* an O vacancy near the interface of amorphous ZrO2 on amorphous Al2O3, 0.6 Å into the amorphous ZrO2 from interface 1, at a site bonded to 3 Zr, Fermi level at the VBM of amorphous ZrO2, against O2 molecules: HISS (remark: one site in one model; not converged with the cell's size; a lower structure may be missing; not checked against measurements) ΔE<sub>f</sub>, charge state +2 -3.14 eV
* amorphous 5:1:3 indium-gallium-zinc oxide, 11 non-hydroxyl O atoms (those within 4 Å of the defect) at interstitial H (charge +1; as a hydroxyl; nearest metals Zn at 2.4 Å, Ga at 2.4 Å, In at 2.4 Å, In at 2.5 Å and Zn at 2.6 Å): DFT (r2SCAN) (remark: not checked against measurements; a learned potential made the glass; without the cell's charged background, about 0.2 eV higher per unit of positive charge) mean initial-state ΔE<sub>B</sub>(O 1s) relative to the same atoms with no defect 0.12 eV
* Ni_i in amorphous TiSi<sub>2</sub>O<sub>6</sub>, charge state +1, E<sub>F</sub> at midgap, averaged over the lowest-energy site of each cell: DD-PBE0 on r2SCAN geometries (remark: not checked against measurements; a learned potential made the glass; the glass settled further in some cells) incorporation energy relative to an isolated Ni atom -3.62 eV
* cubic Y2O3 (Ia-3), Sb on Y's site, on the Y site with 6 O neighbours at a mean 2.28 Å, net spin 1 μB at charge -1 and 0 μB at charge -2: DFT (r2SCAN) (remark: one charge is never the lowest (negative U); the host also self-traps holes; such barriers missed their lab check, and real ones can be far lower) Marcus hole-capture barrier, q = -2 1.41 eV
* θ-aluminum(III) oxide (C2/m), diffusion of aluminum-site scandium via aluminum vacancies, path: the lowest for long-range travel along one line, charge -3: DFT (PBEsol) (remark: a rival form or path lies close; not checked against measurements) migration volume (positive if pressure raises the barrier) -0.2 Å³, slope of migration energy vs. tensile biaxial strain in the (001) plane -21 meV/%, slope of the hopping barrier versus tensile strain for uniaxial loading along [100] 61 meV/%
* amorphous indium gallium oxide with an atomic In:Ga ratio of 1:5, In atom (bonded to 5 O and 1 H; to 5 O without the defect; 2.34 Å from the defect) at interstitial H (charge -1; as H on metal; nearest metals Ga at 1.6 Å, In at 2.3 Å, Ga at 3.0 Å, In at 3.1 Å and Ga at 3.2 Å): LAK on r2SCAN geometries (remark: such values missed their lab check, which had only other elements; a learned potential made the glass; usually not the lowest form at this charge) ¹¹⁵In quadrupole coupling C_Q (eQV_zz/h) 128 MHz
* monoclinic indium gallium zinc oxide (InGaZnO<sub>4</sub>) (P2/m), aluminum-vacancy pair (Al<sub>Zn</sub>–Vac<sub>Ga</sub>), ordered-cation model, N↑ − N↓ equivalent to 1 μB at q = +1 and 0 μB at q = 0: HISS (remark: one charge is never the lowest (negative U); such values missed their lab check) vertical transition energy for radiative electron capture, initial charge state +1 0.20 eV, vertical photoionization energy for electron emission from charge state 0 3.44 eV, vertical emission energy for radiative capture of a hole by the defect in charge state 0 0.60 eV, vertical excitation energy from the VBM to the defect level, initial charge state +1 3.85 eV
* wurtzite zinc monoxide, ruthenium substituting for zinc, spin state with total moment 5 μB for defect charge +1 and 4 μB for defect charge 0: DFT (r2SCAN) (remark: one charge would lose its carrier to a band; from an extrapolated curve; such values missed their lab check) relaxation energy in charge state 0, from the equilibrium geometry of charge state +1 0.81 eV, S<sub>HR</sub> in charge state 0, from the geometry of charge state +1 36
* pristine (-111) facet of m-HfO<sub>2</sub>, O atom (in C4H9O; bonded to C, and to Hf of the surface) of reacted tBuOH (split into C4H9O (on Hf) and H (on O)), θ = 0.76 nm⁻²: r2SCAN ΔSCF on r2SCAN+rVV10 geometries (remark: not checked against measurements; other products may be lower) core-level O 1s binding-energy shift (relative to O bonded to H and C in gaseous tBuOH) -2.68 eV, initial-state part of the O 1s shift (relative to O bonded to H and C in gaseous tBuOH) -0.17 eV, final-state (screening) part of the O 1s shift (relative to O bonded to H and C in gaseous tBuOH) -2.51 eV
* tetragonal TiTaN<sub>2</sub> (I4<sub>1</sub>/amd), indium substituting for titanium, ordered alloy: DFT (r2SCAN) q<sub>Bader</sub>(In) 1.74 e, μ(In) 0 Bohr magnetons, trace of the relaxation volume tensor 7.9 Å³, d<sub>min</sub>(In-N) 2.21 Å
* hexagonal vanadium aluminium carbide (V<sub>2</sub>AlC) (P6<sub>3</sub>/mmc), iridium diffusion via vacancies, occupying the Al lattice site, associated with a missing Al atom: RPBE on r2SCAN geometries (remark: the same calculation in r2SCAN missed its lab check; diffusion in real samples may be far faster) Q with thermal equilibrium vacancies (relative to bulk Al) 3.75 eV
* gas-phase oxidative addition of HI at Ir(hfac)(CO)<sub>2</sub> to form IrH(hfac)I(CO)<sub>2</sub>, hfac: hexafluoroacetylacetonate: ωB97X-D3(BJ) S(TS) − S(separated reactants) at 298 K and 1 bar on the singlet spin surface -150.6 J/(mol K), ZPE correction to the singlet barrier height measured from the isolated reactants 2.7 kJ mol⁻¹
* SiCl<sub>4</sub> on Ru/Si-terminated RuSi(110) (CsCl type) with 12.3 F/nm² precoverage, 0.97 nm² surface supercell: rev-vdW-DF2 (remark: this method missed its lab check on clean surfaces; the surface itself rearranges; the layer rearranges into a lower form than its reference; an adsorbed state may be short-lived; the layer has a lower arrangement that the search missed; may include a further rebuilding of the surface) E<sub>ads</sub> (negative if bound) -0.34 eV, ΔΔE_ads vs. clean surface (positive = weaker binding) 0.08 eV
* V (Im-3m), F trapped at a vacancy, F next to 5 V: DFT (r2SCAN) (remark: run without spin, though r2SCAN would give the crystal moments) d<sub>min</sub>(F-V) 2.04 Å, F offset from the closest perfect-lattice V position (a vacancy) 1.25 Å
* uncovered (111) face of aluminum, Cl atom (in Cl4W; bonded to W, and to Al of the surface; one of 2 alike) of the adsorbed product of the step WCl5 → WCl4* + Cl*, θ = 0.91 nm⁻²: r2SCAN+rVV10 (remark: the product may have lower forms) internuclear distance of the chlorine-tungsten bond 2.45 Å, adsorbate–substrate bond distance d(Cl–Al) 2.32 Å, height above the topmost non-hydrogen atom of the adsorbate-free surface 2.6 Å
* amorphous Ga-Zn oxide (Ga:Zn = 1:1), Ga atom (bonded to 4 O; 3.62 Å from the defect) at an O vacancy (charge +2; the missing O was bonded to 1 Ga and 2 Zn; nearest metals Zn at 2.5 Å, Zn at 2.5 Å, Ga at 2.8 Å, Ga at 3.1 Å and Ga at 3.4 Å): DFT (r2SCAN) (remark: not checked against measurements; a learned potential made the glass; includes a lasting rearrangement of the glass; without the cell's charged background, about 0.2 eV higher per unit of positive charge; with the core hole its sign may differ) initial-state Ga 1s core-level shift (CLS) from the mean Ga binding energy in the defect-free film -0.04 eV, ΔE<sub>B</sub>(Ga 1s, initial state) with respect to the same site in the defect-free cell 0.00 eV